| Formula | Symmetry | Case | Method | Remark | Result | experiment |
|---|---|---|---|---|---|---|
| trigonal PdFe | P-3m1 | - | PBEsol | - | volumetric mass density 10.15 g/cc; avg. NN distance r<sub>NN</sub> 2.594 angstrom; unit cell dimension a 2.663 angstrom; lattice parameter c 8.643 angstrom; ⟨d<sub>NN</sub>⟩ (Fe site, 12-fold coordination) 2.628 angstrom | - |
| Fe4Co3Pt | Cmmm | - | PBE | - | calculated energy band gap 0.00 eV | - |
| monoclinic Pt<sub>2</sub>Ni<sub>2</sub>Ga<sub>3</sub>Al<sub>3</sub> | Pm | - | SevenNet-l3i5 (machine-learned potential) | - | E<sub>f</sub> -0.67 eV atom⁻¹ | - |
| BiVO4 | P-4m2 | - | WC | - | lowest zone-centre optic mode frequency (negative when imaginary) -277.7 cm^-1 | - |
| monoclinic Mg<sub>2</sub>GeSiO<sub>6</sub> | Cc | +3.6% uniaxial strain along [010] | r2SCAN | - | total energy per atom referenced to zero strain 4.643 meV per atom; uniaxial stress σ (positive in tension) 3.780 GPa | - |
| tetragonal ScCu<sub>2</sub> | I4/mmm | - | PBEsol | - | V/N 14.6 Å³ per atom | - |
| GdNi5 | P6/mmm | +3% uniaxial strain along [11-20], other dimensions held | LDA+U | - | net magnetization 0.98 μB/atom | unstrained GdNi5 (CaCu5 type, P6/mmm): saturation moment per atom 1.02 μB |
| InAl2GaS6 | Cm | - | SevenNet-0 (machine-learned potential) | doubtful: it relaxed to a cell whose proportions differ from the given one's by over 8% | lowest zone-centre optic mode frequency (negative when imaginary) 28.62 cm^-1 | - |